* a-In-Ga-O (cation ratio In:Ga = 3:1), Ga atom (bonded to 6 O; 3.49 Å from the defect) at an O vacancy (charge 0; the missing O was bonded to 4 In; nearest metals In at 1.7 Å, In at 2.3 Å, In at 2.6 Å, In at 2.7 Å and Ga at 2.9 Å): r2SCAN meta-GGA (remark: not checked against measurements; a learned potential made the glass; it may ionize in a larger cell; with the core hole its sign may differ) initial-state contribution to the Ga 1s binding energy shift from the average over Ga atoms in the defect-free film 0.01 eV, Ga 1s binding energy shift in the initial-state approximation, relative to the same atom without the defect 0.16 eV
* organosilicate glass (SiCOH) with CH3/Si = 1 (Si$_{22}$C$_{22}$O$_{33}$H$_{66}$ model), reaction Si-CH3 + HBr → Si-Br + CH4 of one molecule with one Si-CH3 bond, at one 1.84 Å bond picked as typical, with the attacked Si bonded to 3 O and 1 C, and the leaving C to 3 H and 1 Si at angles of 109°, 112° and 112° to the bond: r2SCAN+rVV10 (remark: the glass is a bond-switching model) calculated HOMO–LUMO gap at Γ of the initial molecule-free cell 5.89 eV, calculated E$_g$(Γ) of the cell in the reactant complex 5.96 eV, calculated transition-state band gap at Γ 3.97 eV, calculated product-state energy gap of the cell at the Gamma point 5.92 eV
* BaZrO$_3$ perovskite (2 Gd_Ba + 1 Ba vacancy per 8 f.u.), lowest arrangement found, stress-free, space group Pmm2: r2SCAN+rVV10 (remark: not checked against measurements) mean Gd–X distance (X = bonded atom) 2.432 Å, shortest nearest-neighbour bond length at Gd sites 2.316 Å, effective coordination number of Gd 6.7, largest deviation of Gd from its ideal lattice site 0.68 Å, mean Ba–X distance (X = bonded atom) 2.851 Å, shortest nearest-neighbour bond length at Ba sites 2.638 Å
* gas-phase protolysis PtH(CH3)(cod) + H2 → PtH2(cod) + CH4, cod: 1,5-cyclooctadiene: r2SCAN-D4//ωB97X-D3(BJ) (remark: the same calculation in ωB97M-V missed its lab check on transition metals' reaction enthalpies) Δ$_r$H(298 K) -55.4 kJ mol⁻¹
* rhodium monosilicide (Pnma, #62), migration of the I interstitial, at rest I takes a site of Si and pushes that atom out, in the fastest direction, along [010]: r2SCAN+rVV10 + harmonic transition-state theory on rescaled r2SCAN geometries and vibrations (remark: not checked against measurements; the lowest interstitial has a host atom off its site, which may take a high barrier to reach; the small cell strains the interstitial, raising its energy; the small cell strains the saddle, raising its energy; one saddle of the network is mostly a move of host atoms, with an assumed prefactor; a lower path may have been missed; most of the impurity would be trapped at vacancies, so a measured diffusivity would be lower) log₁₀ D (D in m²/s) at 100 °C -46.8, log₁₀ D (D in m²/s) at 400 °C -29.1, log₁₀ D (D in m²/s) at 800 °C -21.0, diffusion E$_a$ (local Arrhenius slope, 400 °C) 2.93 eV, base-10 logarithm of the Arrhenius prefactor for diffusion in m²/s at 400 °C -7.2
* gas-phase ion-pair formation e⁻ + W(NtBu)(NMe2) → W(NtBu)⁻ + NMe2⁺ (rearranged) + e⁻: B2GP-PLYP-D3(BJ)//ωB97X-D3(BJ) (remark: not checked against measurements; a ground state's spin is unsure) 0 K thermochemical threshold energy 8.79 eV
* reactant complex of the gas-phase ligand exchange Nb((CH3)3CN)(N(CH3)2)3 + Zn(C2H5)2 → Nb((CH3)3CN)(N(CH3)2)2(C2H5) + Zn(N(CH3)2)(C2H5), singlet: PBE0-D3(BJ)//ωB97X-D3(BJ) (remark: not checked against measurements) enthalpy at 298 K with respect to the infinitely separated reactants -45.5 kJ mol⁻¹
* otherwise clean Si(001)-2×1 with rebonded SB steps, reaction CH3* + H* → CH4(g) (recombinative desorption) at the two atoms of the upper terrace's last dimer (Si-CH3 and Si-H), 4.73 nm² cell: rev-vdW-DF2//r2SCAN+rVV10 (remark: not checked against measurements; other bonds change too; the steps were kept buckled, though a level form with spins is lower in some methods) ΔE to the non-interacting products (reaction energy) 1.54 eV
* AlAs (001) (clean, c(4x4) beta reconstruction), neutral Ga atom on Al's site, 1.28 nm² cell: rev-vdW-DF2//r2SCAN+rVV10 (remark: r2SCAN+rVV10 missed its lab check) layer-9-to-layer-3 segregation energy, counting atomic layers (negative means favourable) -0.08 eV, E$_{seg}$ (atomic layer 9 → 5, negative = favorable) -0.01 eV, segregation energy, atomic layer 9 → atomic layer 7 (negative values favor segregation) 0.00 eV
* an antiparallel bilayer of CdCl2 on SnSe2 sliding from AbC AcB to AbC BaC stacking, sites lettered from the bottom, anions in capitals, strained to a common lattice: DFT-LDA (remark: not checked against measurements) maximum interlayer shear stress for sliding out of AbC AcB stacking 256 MPa
* low-density amorphous structure of InGaZnO$_4$ at 4.75 grams per cubic centimetre, In atom (bonded to 4 O and 1 H; to 5 O without the defect; 1.89 Å from the defect) at two interstitial H from a split H2 (charge 0; as one H on metal and a hydroxyl; the metals nearest to either H are Zn at 1.9 Å, In at 1.9 Å, Ga at 2.4 Å, In at 2.5 Å and Zn at 3.2 Å): HSE06 on r2SCAN geometries (remark: such values missed their lab check, which had only other elements; a learned potential made the glass) C_Q(¹¹⁵In) 52 MHz
* the reaction Si3H8* + Br* → SiH3SiH2SiH2* + HBr* on Si-terminated tetragonal MoSi2(112) precovered with 6.5 Br per nm², 1.24 nm² cell: harmonic transition-state theory on rev-vdW-DF2 (remark: this method missed its lab check on clean surfaces' barriers; the surface itself rearranges; the layer rearranges into a higher form than its reference, and a lower one may exist; the layer has a lower arrangement that the search missed; the barrier may be too high, as the path starts above the reactants' lowest state) log10 of the reverse rate constant in s⁻¹ at 300 °C, per site at unit coverages -0.1